Computed values

| Crystal | Case | Theory | Principal ¹⁴N hyperfine value (smallest in size) [MHz] | Principal ¹⁴N hyperfine value (middle in size) [MHz] | Principal ¹⁴N hyperfine value (largest in size) [MHz] | Core-polarization part of the isotropic ¹⁴N hyperfine coupling [MHz] |
|---|---|---|---|---|---|---|
| w-AlN | Pt incorporated on the Al sublattice, charge -1, spin 1, about Cs symmetry, nucleus: N with 3 Al at 1.84 to 1.85 Å and 1 Pt at 2.17 Å, 2.17 Å from the atom with the most spin | HSE06 | 6.74 | 7.76 | 19.6 | -4.25 |